[r2SCAN on HSE06 geometries] HfO2 (Pca2_1, orthorhombic), hafnium-site yttrium, charge 0, spin 1/2, about C1 symmetry, nucleus: O with 2 Hf at 2.02 to 2.13 Å and 1 Y at 2.43 Å, 2.34 Å from the atom with the most spin (remark: a lower, rearranged state exists; the defect's images may have set the spin's place; the electron may be partly the host's own; in a test radical the isotropic part was over 25% off the all-electron value): ¹⁷O Fermi contact term = -55.7 MHz, anisotropic part b of the ¹⁷O hyperfine interaction (A∥ = a_iso + 2b) = -56.7 MHz